Computed values

According to HSE06, V2InO6 (space group C2/m) (+2.25% biaxial strain in the (001) plane, other dimensions held) has a highest spin moment of any atom of 0.591 μB.

According to TASK, CsRbMnCl4Br2 (space group I-4m2, no. 119) has a highest spin moment of any atom of 3.406 μB.

At the PBE0 level, LaCrCl2F4 (space group I4/mmm) (spins alternating (110) planes) shows a highest spin moment of any atom of 2.577 μB.

At the rVV10 level, MnRe2O8 (manganese perrhenate) (space group P-3m1, no. 164) (+0.5% biaxial strain in the (0001) plane) (remark: not the ground state) shows a highest spin moment of any atom of 4.158 μB, a strain energy of 0.145 meV/atom and an average in-plane stress (tensile positive) of 0.291 GPa.

At the HSE06 level, CoGa2O6 (space group Pnnm, no. 58) (spins ferromagnetic) shows a highest spin moment of any atom of 0.790 μB.

At the HISS level, Cd2FeHgTe4 (space group Pmm2, no. 25) (+2.25% uniaxial strain along [010], other dimensions held) shows a highest spin moment of any atom of 3.704 μB, a strain energy of 3.674 meV/atom and a uniaxial stress (+ tensile, − compressive) of 1.537 GPa.

According to HSE06, V2MoS6 (space group P-1, no. 2) (on the lattice of V2MoSe6) has a highest spin moment of any atom of 1.396 μB.

According to PBE0, Na3PuO4 (space group Fmmm, no. 69) (+2.4% biaxial strain in the (001) plane) has a highest spin moment of any atom of 2.744 μB, a strain energy of 6.172 meV/atom and an average in-plane stress (tensile positive) of 3.049 GPa.

At the TM level, ZrCrSb (space group Pnma, no. 62) (-0.8% uniaxial strain along [010]) shows a highest spin moment of any atom of 3.014 μB.

According to PBEsol, RbNdS2 (space group R-3m, no. 166) (+4.5% shear strain between [0001] and [11-20]) (remark: doubtful: the cells may be in different spin or electronic states, so their differences needn't come from the stated change) has a highest spin moment of any atom of 2.910 μB and a strain energy of -15.12 meV/atom.

According to r²SCAN+rVV10, Mn2Cl2BrI (space group Cm, no. 8) (spins parallel) has a highest spin moment of any atom of 4.536 μB.

At the rev-vdW-DF2 level, CrFCl2 (space group Immm, no. 71) shows a highest spin moment of any atom of 2.823 μB, an E_MAE (easy axis > 0) of 0.013 meV/atom, a magnetocrystalline anisotropy constant K (K > 0 for an easy axis) of 0.111 MJ/m³ and an atomic orbital magnetic moment (most magnetic element) of -0.032 μB.

According to PBEsol, CsRbCdNiF6 (space group F-43m, no. 216) (spins alternating (111) planes) has a highest spin moment of any atom of 1.656 μB and a relative energy E_rel (FM-initialized state taken as zero) of -12.22 meV per Ni atom.

According to mBEEF, NaLiCoS2 (space group Cm, no. 8) has a highest spin moment of any atom of 2.400 μB.

According to r²SCAN, MgMnW2O8 (space group P2) (spins up-up-down) has a highest spin moment of any atom of 4.057 μB and an E − E(FM start) of -8.255 meV per Mn atom.

According to PBEsol, GdBi2O4Cl (space group P4/mmm, no. 123) (-3% biaxial strain in the (001) plane) has a highest spin moment of any atom of 6.804 μB, a strain energy of 23.73 meV/atom and an average in-plane stress (tensile positive) of -7.882 GPa.

According to PBEsol, MnFe3Co (space group I4mm, no. 107) (on the lattice of MnFe3Pt) has a highest spin moment of any atom of 2.682 μB.

At the HSE06 level, Rb3NiO2 (space group P42/mnm) (spins alternating (001) planes) shows a highest spin moment of any atom of 0.946 μB.

According to TPSS, NiSnCl6 (nickel(II) hexachlorostannate(IV)) (space group R-3, no. 148) has a highest spin moment of any atom of 1.508 μB.

According to HSE06, NiAlCl6 (space group C2/m, no. 12) (+3% biaxial strain in the (100) plane) has a highest spin moment of any atom of 1.026 μB.

At the PBEsol+U level, MgZnV2O6 (space group Amm2, no. 38) (spins 120° spiral) shows a highest spin moment of any atom of 0.741 μB and an energy relative to the ferromagnetically initialized solution of 0.244 meV per V atom.

At the PBEsol level, RbFeO6I (space group P312, no. 149) shows a highest spin moment of any atom of 1.728 μB.

According to WC, CuTa2O6 (space group P42/mnm) has a highest spin moment of any atom of 0.592 μB.

At the r²SCAN+rVV10 level, TlCrF6 (space group R-3, no. 148) (+0.75% biaxial strain in the (0001) plane) shows a highest spin moment of any atom of 2.527 μB, an atomic orbital magnetic moment (most magnetic element) of -0.029 μB, a strain energy of 0.219 meV/atom and an average in-plane stress (tensile positive) of 0.353 GPa.